Calculated properties

* intermetallic MgAg7 (space group Fm-3m): r2SCAN states at the Fermi level 0.30 per eV per atom
* Mg2MnWO6 (space group P21/c): r2SCAN+U hole mass (along b) 2.4 m_e, hole mass (at 11° from c) 18 m_e, hole mass (at 11° from the normal to the bc plane) 33 m_e
* ordered Cs0.5K0.375Na0.125F (space group R-3m): HSE06 computed band gap with spin-orbit coupling 7.53 eV
* CeCu6O8I (space group Fm-3m): r2SCAN volume 12.7 Å³/atom